Calculated properties

ωB97M-V/SMD//B3LYP-D4 with no outer waters run on [TaO(OH)3(H2O)2] in aqueous solution, six-coordinate, distorted octahedral, singlet spin state finished: Ta charge in Knizia's intrinsic atomic orbital scheme = 1.89 e, average IAO charge per hydroxide ligand = -0.46 e, mean IAO partial charge on the H₂O ligands = 0.16 e, oxo oxygen partial charge from intrinsic atomic orbital analysis = -0.81 e, q_IAO(most positive H) = 0.441 e
ωB97M-V/SMD//B3LYP-D4 with no outer waters run on aqueous species TaOF(OH)4²⁻, six-coordinate octahedral, total spin 0 finished: Ta charge in Knizia's intrinsic atomic orbital scheme = 1.88 e, net charge on the F ligand from IAO population analysis = -0.72 e, average IAO charge per hydroxide ligand = -0.56 e, oxo oxygen partial charge from intrinsic atomic orbital analysis = -0.91 e, q_IAO(most positive H) = 0.379 e
ωB97M-V/SMD//B3LYP-D4 with no outer waters run on [Ta(CH3O3S)(OH)4(H2O)] in aqueous solution, distorted octahedral, singlet, ligand bound by 1 sulfuryl O; ligand, in any protonation state: methanesulfonate finished: Ta charge in Knizia's intrinsic atomic orbital scheme = 1.99 e, intrinsic atomic orbital charge on the methanesulfonate ligand = -0.66 e, average IAO charge per hydroxide ligand = -0.38 e, OH2 ligand group charge from intrinsic atomic orbital analysis = 0.19 e, q_IAO(most positive H) = 0.444 e
ωB97M-V/SMD//B3LYP-D4 with no outer waters run on aqueous species TaF7²⁻, capped trigonal prismatic, singlet finished: Ta charge in Knizia's intrinsic atomic orbital scheme = 2.25 e, average IAO charge per F ligand = -0.61 e
ωB97M-V/SMD//B3LYP-D4 with no outer waters run on [TaF2(OH)3(H2O)] in aqueous solution, six-coordinate, distorted octahedral, singlet spin state finished: Ta charge in Knizia's intrinsic atomic orbital scheme = 2.07 e, average IAO charge per F ligand = -0.57 e, average IAO charge per hydroxide ligand = -0.37 e, OH2 ligand group charge from intrinsic atomic orbital analysis = 0.19 e, q_IAO(most positive H) = 0.444 e
ωB97M-V/SMD//B3LYP-D4 with no outer waters run on [Ta(CHO2)(OH)4(H2O)] in aqueous solution, distorted octahedral, singlet, ligand bound by 1 carboxyl O; ligand, in any protonation state: formate finished: Ta charge in Knizia's intrinsic atomic orbital scheme = 1.99 e, net charge on the CHO2 ligand from IAO population analysis = -0.57 e, average IAO charge per hydroxide ligand = -0.38 e, OH2 ligand group charge from intrinsic atomic orbital analysis = 0.10 e, q_IAO(most positive H) = 0.430 e
ωB97M-V/SMD//B3LYP-D4 with no outer waters run on aqueous [Ta(C3H2O4)(C3H3O4)(OH)2(H2O)], distorted octahedral, singlet, ligand bound by 3 carboxyl O, protonated at carboxyl O; ligand, in any protonation state: malonate finished: Ta charge in Knizia's intrinsic atomic orbital scheme = 2.01 e, net charge on the C3H2O4 ligand from IAO population analysis = -1.07 e, net charge on the C3H3O4 ligand from IAO population analysis = -0.53 e, average IAO charge per hydroxide ligand = -0.29 e, OH2 ligand group charge from intrinsic atomic orbital analysis = 0.16 e, q_IAO(most positive H) = 0.444 e